DFT results

Task: estimate the DD-PBE0 result for the F-for-O substitution in amorphous In-Ga oxide with 2 In to every 1 Ga (threefold O site in the pristine host, with Ga at 1.90 Å and In at 2.03 and 2.18 Å) (remark: a learned potential made the glass; not checked against measurements; one site in one model; includes a lasting rearrangement of the glass).
Answer: transition level (1-/1+) below Ec -0.58 eV

Task: estimate the ωB97X-D3(BJ) result for gaseous TiOBr⁻ (triplet, anion of: bromooxotitanium).
Answer: harmonic wavenumber of normal mode 1 of 3 in order of increasing frequency 126 cm^-1, harmonic wavenumber of normal mode 2 of 3 in order of increasing frequency 256 cm^-1 and harmonic wavenumber of normal mode 3 of 3 in order of increasing frequency 979 cm^-1

Task: estimate the DD-r2SCAN result for the Os_{Zr} defect in m-ZrO2 (overall spin moment 3 μB when the defect charge is +1, 2 μB when it is 0) (remark: the host also self-traps holes; such values missed their lab check).
Answer: vertical emission energy for radiative capture of a hole by the defect in charge state 0 2.26 eV and vertical absorption energy for exciting a valence band electron to the defect at charge +1 4.00 eV

Task: estimate the PBEsol result for YNiGe3 [Cmmm] (at the r2SCAN equilibrium geometry, lattice constants ordered a < c < b).
Answer: areal ballistic conductance for transport normal to the (001) plane 0.428 ×10¹⁵ S/m², areal ballistic conductance for transport normal to the (100) plane 0.446 ×10¹⁵ S/m², areal ballistic conductance for transport normal to the (010) plane 0.210 ×10¹⁵ S/m², areal ballistic conductance for transport normal to the (110) plane 0.439 ×10¹⁵ S/m², areal ballistic conductance for transport normal to the (101) plane 0.412 ×10¹⁵ S/m² and areal ballistic conductance for transport normal to the (011) plane 0.423 ×10¹⁵ S/m²